Computed values

N-type conduction in CaY2Te4 [P2/m] was studied in HSE06 + SOC, where its maximum S²σ/τ at room temperature equals 8.0 ×10¹⁰ W/(m K² s), its maximum S²σ/τ at 600 K equals 27 ×10¹⁰ W/(m K² s) and its maximum S²σ/τ at 900 K equals 49 ×10¹⁰ W/(m K² s).